Computed values

formula	symmetry	case	expt.	functional	remark	result
orthorhombic TiMoN2	Pmm2, No. 25	-	-	DFT (PBEsol)	-	formation energy per atom -1.33 eV per atom
CuNi2O3	C2/m	-1.6% uniaxial strain along [001]	-	SevenNet-l3i5 (machine-learned potential)	-	volume 9.4 Å³ per atom
TiWC2	Pmm2	-	-	MACE-MPA-0 (machine-learned potential)	-	incompressibility 339 GPa
monoclinic ZrTaGe2Si2	C2, No. 5	-	-	rSCAN	-	computed E_gap 0.00 eV
orthorhombic ordered Si0.5Ge0.5O2	Cmmm, No. 65	-	-	DFT (PBE)	-	incompressibility 237 GPa
CaSrZr2O6	Pmm2	-	-	DFT (PBE)	-	Debye characteristic temperature from elastic data 435.5 K
monoclinic LuNbO4 (lutetium niobate)	P2/c, No. 13	(001)-plane biaxial strain: +0.75%	-	DFT (r2SCAN)	-	volume 11.9 Å³ per atom
rhombohedral RuAg	R-3m, No. 166	-	-	DFT (PBE)	-	density 11.04 g cm⁻³; mean NN distance 2.752 Å; lattice parameter along the a axis 2.752 Å; c-axis lattice parameter 14.38 Å; mean Ru-site bond distance (CN = 12) 2.813 Å
ZrNbN2	P-6m2	+0.5% biaxial strain in the (0001) plane	-	DFT (r2SCAN)	-	density of states within about 0.2 eV of the Fermi energy 0.402 states/eV per atom; average vF 4.100 10⁵ m/s; strain energy 1.103 meV per atom; mean in-plane stress (negative in compression) 3.104 GPa
Ga4Sb2AsP	P-42m	on the lattice of In4Sb2AsP	-	DFT (PBE)	-	mean NN distance 2.699 Å; mean Ga-site bond distance (CN = 4) 2.754 Å
orthorhombic Ag2Ga2SeTe3	Fmm2, No. 42	-	-	DFT (PBEsol)	-	density 7.078 g cm⁻³; mean NN distance 2.661 Å; lattice parameter along the a axis 6.442 Å; b-axis lattice constant 11.43 Å; c-axis lattice parameter 10.41 Å; mean Ag-site bond distance (CN = 10) 3.246 Å
tetragonal Li2PtF6 (lithium hexafluoroplatinate(IV))	P42/mnm, No. 136	under biaxial strain of +3% in the (001) plane, other dimensions fixed	-	DFT (PBEsol)	doubtful	hole effective mass mh* harmonically averaged over directions 7.988 m_e
triclinic Cs2CrGe3O9	P-1, No. 2	-	-	PBE+U	-	maximum local spin moment 2.120 μB
monoclinic ZnTiWO6	Cm, No. 8	uniaxial [100] strain of +2%	-	DFT (LDA)	-	volume 11.4 Å³ per atom
antifluorite rubidium sulfide	-	under biaxial strain of -3% in the (001) plane, other dimensions fixed	-	DFT (r2SCAN)	without LO-TO splitting	maximum zone-center phonon frequency (no LO-TO splitting) 168 cm-1
trigonal ordered Sn0.25Si0.25Ge0.5	P3m1, No. 156	(0001)-plane biaxial strain: +0.8%	-	DFT (PBE)	-	volume 26.2 Å³ per atom
K2SnBr6	P21/c	-0.5% biaxial strain in the (001) plane	-	SevenNet-l3i5 (machine-learned potential)	doubtful: it relaxed to a cell whose proportions differ from the given one's by over 8%	volume 36.7 Å³ per atom
hexagonal Rb6MnO4	P63mc, No. 186	-	-	DFT (PBEsol)	not the ground state	volume 21.6 Å³ per atom
monoclinic SnSiGe2O8	P2/m, No. 10	-	-	r2SCAN+D3(BJ)	doubtful: the differences between the cells may be largely numerical noise or rounding	electron effective mass 0.26 m_e
10H-SiC	P3m1	at 10 GPa	SiC (4H, P63mc) at ambient pressure: band gap 3.26 eV (below 5 K)	DFT (PBE)	-	computed E_gap 2.00 eV
M-yttrium niobate	-	uniaxial [001] strain of +2.25%	-	DFT (PBEsol)	-	longest Y–X distance (X = first-shell neighbor) 2.373 Å; average transverse strain -0.637 %
tetragonal LaScSb	I4/mmm, No. 139	-	-	PET-OMAD-S (machine-learned potential)	-	volume 27.8 Å³ per atom
anti-La2O3-type Mg3Sb2	-	(11-20)-plane biaxial strain: +1%	-	DFT (r2SCAN)	-	minimum optical phonon frequency ω_min at the Γ point (imaginary modes negative) 75.74 cm-1
monoclinic Ni3In2Sb2	C2/m, No. 12	-	-	DFT (r2SCAN)	-	density of states within about 0.2 eV of the Fermi energy 0.388 states/eV per atom